DFT results

r²SCAN predicts that the Mo<sub>3</sub>Ir/amorphous HfO<sub>2</sub> interface (remark: a learned potential made the glass; this method failed a lab check: effective work function on HfO₂) has an effective work function (EWF) of 3.96 eV.
r²SCAN predicts that the Cd<sub>3</sub>Ta/amorphous ZrO<sub>2</sub> interface (remark: a learned potential made the glass; this method failed a lab check: effective work function on HfO₂) has an effective work function (EWF) of 3.87 eV.
r²SCAN predicts that the Cu<sub>3</sub>Tc/amorphous ZrO<sub>2</sub> interface (remark: a learned potential made the glass; this method failed a lab check: effective work function on HfO₂) has an effective work function (EWF) of 4.10 eV.
r²SCAN gives the NiRe/amorphous Al<sub>2</sub>O<sub>3</sub> interface (remark: a learned potential made the glass; this method failed a lab check: effective work function on HfO₂) an effective work function (EWF) of 4.31 eV.
r²SCAN gives the HfRh/amorphous ZrO<sub>2</sub> interface (remark: a learned potential made the glass; this method failed a lab check: effective work function on HfO₂) an effective work function (EWF) of 3.81 eV.
r²SCAN predicts that the Au<sub>3</sub>Cr/amorphous HfO<sub>2</sub> interface (remark: a learned potential made the glass; this method failed a lab check: effective work function on HfO₂) has an effective work function (EWF) of 4.38 eV.
r²SCAN predicts that PbTa on amorphous Al2O3 (remark: a learned potential made the glass; this method failed a lab check: effective work function on HfO₂) has an effective work function (EWF) of 4.32 eV.
r²SCAN gives IrZr on amorphous ZrO2 (remark: a learned potential made the glass; this method failed a lab check: effective work function on HfO₂) an effective work function (EWF) of 3.86 eV.
r²SCAN predicts that CdTi on amorphous SiO2 (remark: a learned potential made the glass) has an effective work function (EWF) of 3.83 eV, a vacuum WF of the gate electrode with the dielectric removed of 3.86 eV and a work of separation with slabs frozen at the interface geometry of 0.346 J m-2.
r²SCAN predicts that the Sb<sub>3</sub>Ti/amorphous Al<sub>2</sub>O<sub>3</sub> interface (remark: a learned potential made the glass; this method failed a lab check: effective work function on HfO₂) has an effective work function (EWF) of 4.56 eV.
r²SCAN predicts that the Be<sub>3</sub>Si/amorphous HfO<sub>2</sub> interface (remark: a learned potential made the glass; this method failed a lab check: effective work function on HfO₂) has an effective work function (EWF) of 3.34 eV.
r²SCAN predicts that Os3Mo on amorphous HfO2 (remark: a learned potential made the glass; this method failed a lab check: effective work function on HfO₂) has an effective work function (EWF) of 4.21 eV.
r²SCAN predicts that the HfLu/amorphous Al<sub>2</sub>O<sub>3</sub> interface (remark: a learned potential made the glass; this method failed a lab check: effective work function on HfO₂) has an effective work function (EWF) of 3.48 eV.
r²SCAN gives the IrSi<sub>3</sub>/amorphous HfO<sub>2</sub> interface (remark: a learned potential made the glass; this method failed a lab check: effective work function on HfO₂) an effective work function (EWF) of 3.76 eV.
r²SCAN predicts that Sn3Tc on amorphous ZrO2 (remark: a learned potential made the glass; this method failed a lab check: effective work function on HfO₂) has an effective work function (EWF) of 4.27 eV.
r²SCAN gives the Pd<sub>3</sub>In/amorphous SiO<sub>2</sub> interface (remark: a learned potential made the glass) an effective work function (EWF) of 4.49 eV, a vacuum WF of the gate electrode with the dielectric removed of 4.53 eV and a work of separation with slabs frozen at the interface geometry of 0.331 J m-2.
r²SCAN gives Ru3Ti on amorphous ZrO2 (remark: a learned potential made the glass; this method failed a lab check: effective work function on HfO₂) an effective work function (EWF) of 4.28 eV.
r²SCAN predicts that the Rh<sub>3</sub>La/amorphous SiO<sub>2</sub> interface (remark: a learned potential made the glass) has an effective work function (EWF) of 3.67 eV, a vacuum WF of the gate electrode with the dielectric removed of 2.46 eV and a work of separation with slabs frozen at the interface geometry of 1.70 J m-2.
r²SCAN gives the Sb<sub>3</sub>Ta/amorphous HfO<sub>2</sub> interface (remark: a learned potential made the glass; this method failed a lab check: effective work function on HfO₂) an effective work function (EWF) of 4.55 eV.
r²SCAN gives the Ba<sub>3</sub>Pt/amorphous HfO<sub>2</sub> interface (remark: a learned potential made the glass; this method failed a lab check: effective work function on HfO₂) an effective work function (EWF) of 3.23 eV.
r²SCAN gives the NbTa/amorphous HfO<sub>2</sub> interface (remark: a learned potential made the glass; this method failed a lab check: effective work function on HfO₂) an effective work function (EWF) of 3.72 eV.
r²SCAN predicts that the Ti<sub>3</sub>Ta/amorphous Al<sub>2</sub>O<sub>3</sub> interface (remark: a learned potential made the glass; this method failed a lab check: effective work function on HfO₂) has an effective work function (EWF) of 3.72 eV.
r²SCAN predicts that the Co/amorphous SiO<sub>2</sub> interface (remark: a learned potential made the glass) has an effective work function (EWF) of 4.23 eV, a vacuum WF of the gate electrode with the dielectric removed of 4.46 eV and a work of separation with slabs frozen at the interface geometry of 0.942 J m-2.
r²SCAN predicts that the HfIn/amorphous HfO<sub>2</sub> interface (remark: a learned potential made the glass; this method failed a lab check: effective work function on HfO₂) has an effective work function (EWF) of 3.72 eV.
r²SCAN predicts that Y on amorphous Al2O3 (remark: a learned potential made the glass; this method failed a lab check: effective work function on HfO₂) has an effective work function (EWF) of 3.47 eV.
r²SCAN gives the LuPb/amorphous Al<sub>2</sub>O<sub>3</sub> interface (remark: a learned potential made the glass; this method failed a lab check: effective work function on HfO₂) an effective work function (EWF) of 3.42 eV.
r²SCAN predicts that AgMn on amorphous HfO2 (remark: a learned potential made the glass; this method failed a lab check: effective work function on HfO₂) has an effective work function (EWF) of 3.95 eV.
r²SCAN predicts that the GaZr/amorphous ZrO<sub>2</sub> interface (remark: a learned potential made the glass; this method failed a lab check: effective work function on HfO₂) has an effective work function (EWF) of 3.85 eV.
r²SCAN gives the W<sub>3</sub>Al/amorphous HfO<sub>2</sub> interface (remark: a learned potential made the glass; this method failed a lab check: effective work function on HfO₂) an effective work function (EWF) of 3.66 eV.
r²SCAN predicts that the TiTl/amorphous Al<sub>2</sub>O<sub>3</sub> interface (remark: a learned potential made the glass; this method failed a lab check: effective work function on HfO₂) has an effective work function (EWF) of 3.90 eV.
r²SCAN predicts that the Ru<sub>3</sub>Hf/amorphous HfO<sub>2</sub> interface (remark: a learned potential made the glass; this method failed a lab check: effective work function on HfO₂) has an effective work function (EWF) of 4.08 eV.
r²SCAN predicts that the CoNb/amorphous HfSiO<sub>4</sub> interface (remark: a learned potential made the glass; this method failed a lab check: effective work function on HfO₂) has an effective work function (EWF) of 4.04 eV.